DFT results

Formula & Space group & System & Method & Remark & Result \\
\hline
Al1 Co8 & #139 & (110) slab, 10.5-Å-thick slab & r2SCAN & - & avg. NN distance rNN 2.442 Å; film thickness measured between the outermost atomic centers 8.788 Å; shortest interatomic distance 2.416 Å \\
C4 Hf1 Si1 Zr2 & #156 & (11-20) slab, 5.2-Å-thick slab & HSE06 & - & avg. NN distance rNN 1.959 Å; film thickness measured between the outermost atomic centers 3.724 Å; shortest interatomic distance 1.695 Å \\
Mg5 Zn1 & #123 & (110) slab, 4.5-Å-thick slab & r2SCAN & - & avg. NN distance rNN 2.923 Å; film thickness measured between the outermost atomic centers 2.414 Å; shortest interatomic distance 2.782 Å \\
Hf2 N1 Ti1 & #71 & (100) slab, 11.3-Å-thick slab & r2SCAN & - & avg. NN distance rNN 2.112 Å; film thickness measured between the outermost atomic centers 9.867 Å; shortest interatomic distance 2.044 Å \\
Fe4 Hf5 Nb1 & #123 & (101) slab, 9.2-Å-thick slab & PBEsol & doubtful & avg. NN distance rNN 2.613 Å; film thickness measured between the outermost atomic centers 8.453 Å \\
B2 Pt3 & #167 & (10-10) slab, 3.4-Å-thick slab & r2SCAN & - & avg. NN distance rNN 2.054 Å; film thickness measured between the outermost atomic centers 2.605 Å; shortest interatomic distance 2.035 Å \\
Ge2 Mg1 Sr1 Zn2 & #164 & (11-20) slab, 4.3-Å-thick slab & r2SCAN & - & avg. NN distance rNN 2.672 Å; film thickness measured between the outermost atomic centers 2.819 Å; shortest interatomic distance 2.524 Å \\
Ag1 Y4 Zn1 & #123 & (110) slab, 7.5-Å-thick slab & r2SCAN & - & avg. NN distance rNN 3.027 Å; film thickness measured between the outermost atomic centers 4.872 Å; shortest interatomic distance 2.984 Å \\
Al7 Zn2 & #162 & (10-10) slab, 16.9-Å-thick slab & r2SCAN & - & avg. NN distance rNN 2.737 Å; film thickness measured between the outermost atomic centers 15.23 Å; shortest interatomic distance 2.675 Å \\
Mg4RhPd2Au & R-3m & (11-20) surface, 4.5 Å film & r2SCAN & - & avg. NN distance rNN 2.677 Å; film thickness measured between the outermost atomic centers 2.645 Å; shortest interatomic distance 2.613 Å \\
theta-aluminium oxide & - & (100) slab, 5.7-Å-thick slab & r2SCAN & - & avg. NN distance rNN 1.781 Å; film thickness measured between the outermost atomic centers 3.882 Å; shortest interatomic distance 1.764 Å \\
Ba2InTe4 & P21/m & (100) surface, 7.8 Å film & r2SCAN & - & avg. NN distance rNN 2.995 Å; film thickness measured between the outermost atomic centers 7.339 Å; shortest interatomic distance 2.681 Å \\
Eu1 Ge1 Pt1 & #198 & (001) slab, 9.7-Å-thick slab & PBEsol & doubtful: the cells may differ in a second way, such as a distortion that only some of them made, so their differences needn't come from the stated change & avg. NN distance rNN 2.578 Å; film thickness measured between the outermost atomic centers 9.194 Å \\
Br3 Ca1 Tl1 & #11 & two-dimensional crystal, 2-layer & r²SCAN+rVV10 & - & avg. NN distance rNN 2.930 Å; z_max − z_min of the atomic positions 10.61 Å; mean interlayer distance 6.603 Å \\
cobalt trichloride & #148 & two-dimensional crystal, 3-layer & r²SCAN+rVV10 & - & avg. NN distance rNN 2.237 Å; z_max − z_min of the atomic positions 13.83 Å; mean interlayer distance 5.647 Å \\
yttrium sesquisulfide & #62 & (010) slab, 5.7-Å-thick slab & HSE06 & - & avg. NN distance rNN 2.620 Å; film thickness measured between the outermost atomic centers 5.969 Å; shortest interatomic distance 2.539 Å \\
Au4 Cu5 Ni1 & #123 & (110) slab, 7.9-Å-thick slab & r2SCAN & - & avg. NN distance rNN 2.568 Å; film thickness measured between the outermost atomic centers 6.098 Å; shortest interatomic distance 2.354 Å \\
Ba1 Ge1 Zn1 & #194 & (11-20) slab, 6.6-Å-thick slab & r2SCAN & - & avg. NN distance rNN 2.741 Å; film thickness measured between the outermost atomic centers 4.664 Å; shortest interatomic distance 2.407 Å \\
Ni2P2O7 & C2/m & (110) surface, 5.0 Å film & HSE06 & not the ground state & avg. NN distance rNN 1.616 Å; film thickness measured between the outermost atomic centers 3.906 Å; shortest interatomic distance 1.513 Å \\
Al2 As1 Ga2 P3 & #156 & (11-20) slab, 9.7-Å-thick slab & HSE06 & - & avg. NN distance rNN 2.349 Å; film thickness measured between the outermost atomic centers 8.441 Å; shortest interatomic distance 2.293 Å \\
In4 Pd1 Pt2 & - & (10-11)-oriented film, film thickness ~7 Å, plane indexed on the ordered lattice, Al replacing the outermost In atoms & PBEsol & - & avg. NN distance rNN 2.562 Å; z_max − z_min of the atomic positions 4.343 Å; separation between a replacement atom and the closest atom in the rest of the thin film 2.497 Å \\
Ni2 Pt1 Ru1 & #123 & (110) slab, 9.3-Å-thick slab & r2SCAN & - & avg. NN distance rNN 2.500 Å; film thickness measured between the outermost atomic centers 7.567 Å; shortest interatomic distance 2.448 Å \\
BeZn2S3 & Imm2 & (010) surface, 5.5 Å film & HSE06 & - & avg. NN distance rNN 2.174 Å; film thickness measured between the outermost atomic centers 3.676 Å; shortest interatomic distance 2.117 Å \\
Ag1 Al1 Zr1 & #189 & (10-10) slab, 5.9-Å-thick slab & r2SCAN & - & avg. NN distance rNN 2.658 Å; film thickness measured between the outermost atomic centers 4.153 Å; shortest interatomic distance 2.587 Å \\